First-principles data

We ran DFT-HSE06 on B₂AsP (Cm, #8) (remark: doubtful: it includes the strain energy of another functional's geometry) and found that its BP–BAs mixing energy (P63mc endmembers as reference) is 15.87 meV atom⁻¹. When NbWS₄ (C2/m, #12) is calculated with DFT-HSE06 (remark: doubtful: it includes the strain energy of another functional's geometry), the enthalpy of formation is -0.80 eV atom⁻¹. We ran DFT (LDA) on CaScSe₂ (P4/mmm, #123) and found that its C13 is 19.05 GPa, its C33 is 185.3 GPa, its C44 is 33.69 GPa, its Poisson's ratio (Hill) is 0.239, its longitudinal wave velocity of the polycrystalline aggregate is 5.403 km/s and its polycrystalline transverse sound velocity is 3.164 km/s. We ran DFT-r2SCAN on ordered HgSe₀.₈Te₀.₂ (R3m, #160) and found that its lowest optical-branch frequency at the BZ center (negative for an imaginary mode) is 14.86 1/cm.